We ran binary-encounter-Bethe (BEB) theory on Hartree-Fock orbitals with an ωB97M-V threshold on gaseous InMe(CF3) (name: methyl(trifluoromethyl)indium) (remark: not checked against measurements) and found that its electron-impact ionization rate coefficient (Maxwellian electrons, kT = 2 eV) is 3.6e-16 m³/s, its electron-impact ionization rate coefficient (Maxwellian electrons, kT = 3 eV) is 2.2e-15 m³/s, its electron-impact ionization rate coefficient (Maxwellian electrons, kT = 5 eV) is 1.2e-14 m³/s and its electron-impact ionization rate coefficient (Maxwellian electrons, kT = 10 eV) is 6.3e-14 m³/s.
We ran binary-encounter-Bethe (BEB) theory on Hartree-Fock orbitals with an ωB97M-V threshold on gaseous S2F2 (name: disulfur difluoride) (remark: not checked against measurements) and found that its electron-impact ionization rate coefficient (Maxwellian electrons, kT = 2 eV) is 1.1e-16 m³/s, its electron-impact ionization rate coefficient (Maxwellian electrons, kT = 3 eV) is 1e-15 m³/s, its electron-impact ionization rate coefficient (Maxwellian electrons, kT = 5 eV) is 7.4e-15 m³/s and its electron-impact ionization rate coefficient (Maxwellian electrons, kT = 10 eV) is 4.3e-14 m³/s.
We ran binary-encounter-Bethe (BEB) theory on Hartree-Fock orbitals with an ωB97M-V threshold on gaseous CoMe(CO)2 (name: dicarbonyl(methyl)cobalt) (remark: not checked against measurements; its ionization threshold is unsure; Hartree-Fock's electronic state may differ from DFT's) and found that its electron-impact ionization rate coefficient (Maxwellian electrons, kT = 2 eV) is 2.8e-16 m³/s, its electron-impact ionization rate coefficient (Maxwellian electrons, kT = 3 eV) is 1.9e-15 m³/s, its electron-impact ionization rate coefficient (Maxwellian electrons, kT = 5 eV) is 1.2e-14 m³/s and its electron-impact ionization rate coefficient (Maxwellian electrons, kT = 10 eV) is 6.3e-14 m³/s.
We ran binary-encounter-Bethe (BEB) theory on Hartree-Fock orbitals with an ωB97M-V threshold on gaseous BF2(NH2) (name: aminodifluoroborane) (remark: not checked against measurements) and found that its electron-impact ionization rate coefficient (Maxwellian electrons, kT = 2 eV) is 4e-17 m³/s, its electron-impact ionization rate coefficient (Maxwellian electrons, kT = 3 eV) is 4.1e-16 m³/s, its electron-impact ionization rate coefficient (Maxwellian electrons, kT = 5 eV) is 3.6e-15 m³/s and its electron-impact ionization rate coefficient (Maxwellian electrons, kT = 10 eV) is 2.5e-14 m³/s.
We ran binary-encounter-Bethe (BEB) theory on Hartree-Fock orbitals with an ωB97M-V threshold on gaseous Nb(OH)3 (name: trihydroxoniobium) (remark: not checked against measurements; Hartree-Fock's electronic state may differ from DFT's; a ground state's spin is unsure) and found that its electron-impact ionization rate coefficient (Maxwellian electrons, kT = 2 eV) is 1.3e-15 m³/s, its electron-impact ionization rate coefficient (Maxwellian electrons, kT = 3 eV) is 5.4e-15 m³/s, its electron-impact ionization rate coefficient (Maxwellian electrons, kT = 5 eV) is 2.1e-14 m³/s and its electron-impact ionization rate coefficient (Maxwellian electrons, kT = 10 eV) is 8.3e-14 m³/s.
When gaseous Fe(chd)(CO)2 (name: dicarbonyl(1,3-cyclohexadiene)iron) is calculated with binary-encounter-Bethe (BEB) theory on Hartree-Fock orbitals with an ωB97M-V threshold (remark: not checked against measurements; its ionization threshold is unsure; Hartree-Fock's electronic state may differ from DFT's; a ground state's spin is unsure), the electron-impact ionization rate coefficient (Maxwellian electrons, kT = 2 eV) is 8.5e-16 m³/s, the electron-impact ionization rate coefficient (Maxwellian electrons, kT = 3 eV) is 5e-15 m³/s, the electron-impact ionization rate coefficient (Maxwellian electrons, kT = 5 eV) is 2.7e-14 m³/s and the electron-impact ionization rate coefficient (Maxwellian electrons, kT = 10 eV) is 1.4e-13 m³/s.
We ran binary-encounter-Bethe (BEB) theory on Hartree-Fock orbitals with an ωB97M-V threshold on gaseous SiH(SH) (name: hydrido(sulfanyl)silicon) (remark: not checked against measurements) and found that its electron-impact ionization rate coefficient (Maxwellian electrons, kT = 2 eV) is 4.2e-16 m³/s, its electron-impact ionization rate coefficient (Maxwellian electrons, kT = 3 eV) is 2.9e-15 m³/s, its electron-impact ionization rate coefficient (Maxwellian electrons, kT = 5 eV) is 1.6e-14 m³/s and its electron-impact ionization rate coefficient (Maxwellian electrons, kT = 10 eV) is 7.1e-14 m³/s.
We ran binary-encounter-Bethe (BEB) theory on Hartree-Fock orbitals with an ωB97M-V threshold on gaseous MoCl(CO)3 (name: tricarbonylchloromolybdenum) (remark: not checked against measurements; Hartree-Fock's electronic state may differ from DFT's) and found that its electron-impact ionization rate coefficient (Maxwellian electrons, kT = 2 eV) is 3.7e-16 m³/s, its electron-impact ionization rate coefficient (Maxwellian electrons, kT = 3 eV) is 2.8e-15 m³/s, its electron-impact ionization rate coefficient (Maxwellian electrons, kT = 5 eV) is 1.8e-14 m³/s and its electron-impact ionization rate coefficient (Maxwellian electrons, kT = 10 eV) is 9.4e-14 m³/s.
We ran binary-encounter-Bethe (BEB) theory on Hartree-Fock orbitals with an ωB97M-V threshold on gaseous CoCl2(OMe2) (name: dichloro(dimethyl ether)cobalt) (remark: not checked against measurements; Hartree-Fock's electronic state may differ from DFT's) and found that its electron-impact ionization rate coefficient (Maxwellian electrons, kT = 2 eV) is 3.2e-16 m³/s, its electron-impact ionization rate coefficient (Maxwellian electrons, kT = 3 eV) is 2.8e-15 m³/s, its electron-impact ionization rate coefficient (Maxwellian electrons, kT = 5 eV) is 1.9e-14 m³/s and its electron-impact ionization rate coefficient (Maxwellian electrons, kT = 10 eV) is 1e-13 m³/s.
When gaseous PbMe2 (name: dimethyllead) is calculated with binary-encounter-Bethe (BEB) theory on Hartree-Fock orbitals with an ωB97M-V threshold (remark: not checked against measurements; too low, as an outer core shell is left out), the electron-impact ionization rate coefficient (Maxwellian electrons, kT = 2 eV) is 8.2e-16 m³/s, the electron-impact ionization rate coefficient (Maxwellian electrons, kT = 3 eV) is 4.6e-15 m³/s, the electron-impact ionization rate coefficient (Maxwellian electrons, kT = 5 eV) is 2.3e-14 m³/s and the electron-impact ionization rate coefficient (Maxwellian electrons, kT = 10 eV) is 9.4e-14 m³/s.
When gaseous SnH(NH2)3 (name: triamidohydridotin) is calculated with binary-encounter-Bethe (BEB) theory on Hartree-Fock orbitals with an ωB97M-V threshold (remark: not checked against measurements), the electron-impact ionization rate coefficient (Maxwellian electrons, kT = 2 eV) is 3.2e-16 m³/s, the electron-impact ionization rate coefficient (Maxwellian electrons, kT = 3 eV) is 2.5e-15 m³/s, the electron-impact ionization rate coefficient (Maxwellian electrons, kT = 5 eV) is 1.6e-14 m³/s and the electron-impact ionization rate coefficient (Maxwellian electrons, kT = 10 eV) is 8.1e-14 m³/s.
When gaseous IrCp(PMe3) (name: (cyclopentadienyl)(trimethylphosphine)iridium) is calculated with binary-encounter-Bethe (BEB) theory on Hartree-Fock orbitals with an ωB97M-V threshold (remark: not checked against measurements; Hartree-Fock's electronic state may differ from DFT's), the electron-impact ionization rate coefficient (Maxwellian electrons, kT = 2 eV) is 2.3e-15 m³/s, the electron-impact ionization rate coefficient (Maxwellian electrons, kT = 3 eV) is 1.1e-14 m³/s, the electron-impact ionization rate coefficient (Maxwellian electrons, kT = 5 eV) is 5.4e-14 m³/s and the electron-impact ionization rate coefficient (Maxwellian electrons, kT = 10 eV) is 2.3e-13 m³/s.
We ran binary-encounter-Bethe (BEB) theory on Hartree-Fock orbitals with an ωB97M-V threshold on gaseous SH(OiPr) (name: hydrido(isopropoxo)sulfur) (remark: not checked against measurements) and found that its electron-impact ionization rate coefficient (Maxwellian electrons, kT = 2 eV) is 2.8e-16 m³/s, its electron-impact ionization rate coefficient (Maxwellian electrons, kT = 3 eV) is 2.3e-15 m³/s, its electron-impact ionization rate coefficient (Maxwellian electrons, kT = 5 eV) is 1.5e-14 m³/s and its electron-impact ionization rate coefficient (Maxwellian electrons, kT = 10 eV) is 8.3e-14 m³/s.
We ran binary-encounter-Bethe (BEB) theory on Hartree-Fock orbitals with an ωB97M-V threshold on gaseous InMe(OiPr) (name: isopropoxo(methyl)indium) (remark: not checked against measurements) and found that its electron-impact ionization rate coefficient (Maxwellian electrons, kT = 2 eV) is 6.1e-16 m³/s, its electron-impact ionization rate coefficient (Maxwellian electrons, kT = 3 eV) is 3.8e-15 m³/s, its electron-impact ionization rate coefficient (Maxwellian electrons, kT = 5 eV) is 2.2e-14 m³/s and its electron-impact ionization rate coefficient (Maxwellian electrons, kT = 10 eV) is 1.1e-13 m³/s.
We ran binary-encounter-Bethe (BEB) theory on Hartree-Fock orbitals with an ωB97M-V threshold on gaseous Si(NCO)2 (name: bis(isocyanato)silicon) (remark: not checked against measurements) and found that its electron-impact ionization rate coefficient (Maxwellian electrons, kT = 2 eV) is 2.1e-16 m³/s, its electron-impact ionization rate coefficient (Maxwellian electrons, kT = 3 eV) is 1.7e-15 m³/s, its electron-impact ionization rate coefficient (Maxwellian electrons, kT = 5 eV) is 1.1e-14 m³/s and its electron-impact ionization rate coefficient (Maxwellian electrons, kT = 10 eV) is 6.3e-14 m³/s.
When gaseous GeMe2F (name: fluorodimethylgermanium) is calculated with binary-encounter-Bethe (BEB) theory on Hartree-Fock orbitals with an ωB97M-V threshold (remark: not checked against measurements), the electron-impact ionization rate coefficient (Maxwellian electrons, kT = 2 eV) is 3.1e-16 m³/s, the electron-impact ionization rate coefficient (Maxwellian electrons, kT = 3 eV) is 2e-15 m³/s, the electron-impact ionization rate coefficient (Maxwellian electrons, kT = 5 eV) is 1.2e-14 m³/s and the electron-impact ionization rate coefficient (Maxwellian electrons, kT = 10 eV) is 6.3e-14 m³/s.